Computed values

Q: What does ωB97M-V//r²SCAN+rVV10 give for the reaction O-H* + SiMe3(OMe) + H2O → O-SiMe3* + MeOH + H2O (first ligand exchange) on α-cristobalite SiO$_2$(101) surface with a single-silanol density of 4.9 nm⁻² (lateral cell area of 1.63 nm²) (remark: r2SCAN+rVV10 missed its lab check on barriers)?
A: The forward reaction barrier from the adsorbed state is 1.46 eV, the relative energy of the transition state (zero = separated reactants) is -0.04 eV and the energy barrier of the reverse surface reaction, from adsorbed products is 1.45 eV.